PBE predicts that Na₃PSe₄ (space group P-42₁c) (remark: without LO-TO splitting) has a highest zone-center phonon of 427 cm⁻¹.